ωB97X-D3(BJ) gives the transition state of the gas-phase protolysis HfCl4 + (CH3)3CNH2 → Hf((CH3)3CNH)Cl3 + HCl (singlet path) a Hf-Cl distance (breaking bond) of 3.42 Å, a Hf-Cl Mayer bond order (breaking bond) of 0.16, a H-N distance (breaking bond) of 1.94 Å, a H-N Mayer bond order (breaking bond) of 0.06, a Hf-N distance (forming bond) of 2.03 Å and a Hf-N Mayer bond order (forming bond) of 1.05.
DD-RSH-CAM predicts that a substitutional Ca impurity at the Mg site in MgAl₂O₄ spinel has a zero phonon line (electron capture at charge +1) of 7.74 eV, a relaxation energy (electron capture at charge +1) of 1.49 eV, a mean phonon energy (electron capture at charge +1) of 84 meV, a lower bound on the Huang Rhys factor (electron capture at charge +1) of 17.8, a classical barrier to nonradiative capture (electron capture at charge +1) of 6.52 eV and an emission peak if radiative (electron capture at charge +1) of 6.24 eV.
harmonic transition-state theory on optB88-vdW//rev-vdW-DF2 gives the reaction Mo(N(CH3)2)4* → Mo(N(CH3)2)3* + N(CH3)2* on Si-terminated tetragonal MoSi2(112) precovered with 4.8 H per nm² (1.65 nm² surface supercell) (remark: the same calculation in rev-vdW-DF2 missed its lab check on clean surfaces' barriers; the saddle has no imaginary mode on a rigid slab; the surface itself rearranges; may be too fast, as any rise to the separated fragments isn't counted) a log10 of the forward rate constant in s⁻¹ (200 °C) of 9.5, a log10 of the forward rate constant in s⁻¹ (300 °C) of 10.2 and a log10 of the forward rate constant in s⁻¹ (400 °C) of 10.7.
r2SCAN+rVV10 predicts that a surface Zr atom (bonded to 6 O, and to C and F of the adsorbate; 1.3 Å below the adsorbate-free surface's top heavy atom) beside intact adsorbed hexafluorobutadiene on bare, unpassivated (-111) surface of the monoclinic polymorph of ZrO₂ (surface concentration Γ = 0.75 nm⁻²) (remark: at best metastable, as a reacted form is lower) has a shortest bond length Zr-O of 2.11 Å, a longest bond length Zr-O of 2.23 Å, a bond length Zr-C (to the adsorbate) of 2.46 Å and a bond length Zr-F (to the adsorbate) of 2.71 Å.
TASK on r2SCAN geometries gives crystalline Si₃Ge (P-4m2) with 7.5×10²⁰ cm⁻³ of Ti impurities at 2.08% Si-site occupancy (ordered alloy, periodic array of neutral dopants, site beside 2 Si and 2 Ge, at the undoped r2SCAN lattice, no spin-orbit coupling) (remark: not checked against measurements) a number of free carriers per dopant in the host's bands of 0.00.
HSE06 on r2SCAN geometries gives an In atom (bonded to 5 O at 2.04 to 2.34 Å) in a-InGaO (In:Ga = 1:2) (melt-quench model no. 7, without defects) (remark: such values missed their lab check, which had only other elements; a learned potential made the glass) a quadrupole coupling C_Q of ¹¹⁵In of -304 MHz.
LAK on r2SCAN geometries predicts that a Ga atom (neighbours O at 1.81, 1.82, 1.83 and 1.89 Å; nearest metal Ga at 3.14 Å; 2.42 Å from the defect) at interstitial H (charge +1; as a hydroxyl; nearest metals Ga at 2.4 Å, Ga at 2.4 Å, Ga at 2.8 Å, Ga at 3.0 Å and Ga at 3.1 Å) in a-GaZnO (Ga:Zn = 5:1) (remark: such values missed their lab check; a learned potential made the glass) has a quadrupole coupling C_Q of ⁷¹Ga of 14.9 MHz and a field-gradient asymmetry η of 0.69.
optB88-vdW//rev-vdW-DF2 predicts that the reaction Al(C2H5)(acac)* → Al(C2H5)* + acac* on Al/Cu-terminated θ-CuAl2(101) (acac: acetylacetonate) (remark: the same calculation in rev-vdW-DF2 missed its lab check) has an activation barrier from the adsorbed reactant of 1.41 eV.